| crystal | space group | case | method | remark | top zone-centre optical mode [cm-1] |
|---|---|---|---|---|---|
| NbPSi | P4/nmm | +1.5% shear strain between [001] and [110] | PET-OMAD-S (machine-learned potential) | without LO-TO splitting | 459 |
| Ca4AsTe2Cl | I4/mmm | - | GGA-PBEsol | without LO-TO splitting | 215 |
| PtRhTaZn | I$\bar{4}$m2 | - | PET-OMat-S (machine-learned potential) | without LO-TO splitting | 189 |
| F$_7$RbSc$_2$ | Cmmm | - | r²SCAN | without LO-TO splitting | 531 |
| NPSe | I2$_1$2$_1$2$_1$ | - | MACE-MPA-0 (machine-learned potential) | without LO-TO splitting | 909 |
| CSi$_3$ | Imm2 | -3% biaxial strain in the (001) plane | CHGNet 0.3.0 (machine-learned potential) | without LO-TO splitting | 846 |
| PdIn | P63/mmc | on the lattice of AuIn | WC | without LO-TO splitting | 159 |
| As$_2$Bi$_4$Se$_3$Te | Cm | - | GGA-PBEsol | without LO-TO splitting | 234 |